{"compound": "La2Pd3As", "space_group": "Fmmm, orthorhombic", "method": "r²SCAN", "ħω_p [eV]": 2.03, "Fermi-surface rms average of v_F [×10⁵ m/s]": 3.39, "electrical resistivity times electron MFP [×10⁻¹⁶ Ω m²]": 44.8, "minimum plasma frequency [eV]": 1.17, "max. plasma freq. [eV]": 2.60, "product of resistivity and electron mean free path along the most favourable axis [×10⁻¹⁶ Ω m²]": 30.0}